Calculated properties

Within DFT-r2SCAN, CaAgAlF6 (space group P-31c) is found to have an incompressibility of 73 GPa.
Ti2WGe6 (space group No. 21) was studied in DFT-r2SCAN, where its incompressibility equals 146 GPa.
Within DFT-r2SCAN, Mg6Se5S (space group No. 12) is found to have an incompressibility of 68 GPa.
Within DFT-r2SCAN, SrIn2Sn2 (space group No. 166) is found to have an incompressibility of 35 GPa.